DFT results

Task: estimate the r2SCAN result for Au₄Cu₂LiZn₂ in #12.
Answer: average nearest-neighbor distance around Zn (CN = 12) 2.779 Å and average nearest-neighbor distance around Li (CN = 12) 2.721 Å